Relaxed structures from a DFT study of the aqueous cleavage of the Si-Ge bond of Si(OH)2F-GeH3 (a cluster model of SiGe) by F⁻; 3 further explicit waters

They can include metastable forms and fragments. Learned potentials proposed many of the starting structures.

The reactants' complex (2 F, 1 Ge, 11 H, 5 O and 1 Si atoms, charge -1, singlet), relaxed in B3LYP-D4 in a continuum of water:
20
pbc="F F F"
O -0.188 -0.903 -1.803
Si 0.92 -1.422 -0.728
O 1.896 -0.268 -0.144
F 1.899 -2.374 -1.613
Ge -0.023 -2.815 0.962
F 1.033 1.702 1.118
O -1.424 0.937 1.556
O -1.658 1.204 -1.191
O 0.361 3.102 -0.983
H -0.766 -0.108 -1.585
H 1.541 0.529 0.388
H 1.056 -3.307 1.948
H -1.092 -2.057 1.778
H -0.707 -4.051 0.341
H -0.472 1.216 1.463
H -1.388 -0.005 1.783
H -1.738 1.079 -0.214
H -0.998 1.934 -1.262
H 0.682 2.613 -0.176
H 1.065 2.994 -1.64

The products' complex (2 F, 1 Ge, 11 H, 5 O and 1 Si atoms, charge -1, singlet), relaxed in B3LYP-D4 in a continuum of water:
20
pbc="F F F"
O 0.06 -1.576 -0.013
Si -1.41 -1.009 0.592
O -2.514 -2.066 1.28
F -0.676 -0.734 2.147
Ge 2.266 1.406 0.94
F -2.115 -1.277 -0.925
O -1.76 0.633 0.449
O 0.903 -0.54 -2.408
O -0.709 1.737 -1.923
H 0.785 -1.518 0.627
H -2.397 -2.167 2.235
H 3.355 2.245 1.634
H 0.88 1.924 1.358
H 2.417 -0.066 1.364
H -1.425 1.156 1.193
H 2.426 1.522 -0.584
H 0.554 -1.103 -3.115
H -1.125 1.411 -1.096
H 0.609 -0.973 -1.569
H -0.124 0.995 -2.188

An intermediate (2 F, 1 Ge, 11 H, 5 O and 1 Si atoms, charge -1, singlet), relaxed in B3LYP-D4 in a continuum of water:
20
pbc="F F F"
O -0.17 1.396 -0.712
Si 0.832 0.658 0.43
O 1.528 -0.823 0.003
F -0.546 -0.213 1.032
Ge 1.126 1.589 2.619
F 2.219 1.52 -0.181
O 0.112 -2.489 -1.678
O -3.023 -0.815 -0.066
O -1.537 -0.353 -2.441
H 0.301 2.037 -1.264
H 2.41 -0.728 -0.388
H 2.331 2.55 2.771
H 1.317 0.485 3.69
H -0.123 2.387 3.071
H -0.397 -3.112 -1.138
H 0.618 -1.945 -1.027
H -2.706 -0.698 -0.987
H -2.216 -0.616 0.448
H -1.08 0.329 -1.899
H -0.994 -1.159 -2.284

An intermediate (2 F, 1 Ge, 11 H, 5 O and 1 Si atoms, charge -1, singlet), relaxed in B3LYP-D4 in a continuum of water:
20
pbc="F F F"
O 1.285 0.943 0.684
Si 1.885 1.08 -0.804
O 1.534 -0.089 -1.839
F 1.407 2.513 -1.348
Ge 0.59 -2.014 1.765
F 3.483 1.214 -0.775
O -1.232 2.117 1.053
O -0.74 -1.311 -1.608
O -2.434 0.725 -0.986
H 1.121 -0.001 1.077
H -0.327 1.736 1.031
H 1.602 -3.224 1.989
H -0.345 -2.807 0.729
H -0.321 -2.328 3.035
H -2.029 1.253 -0.252
H -1.587 1.868 1.92
H -0.651 -1.846 -0.795
H 0.645 -0.578 -1.771
H -2.502 1.343 -1.73
H -1.385 -0.593 -1.374
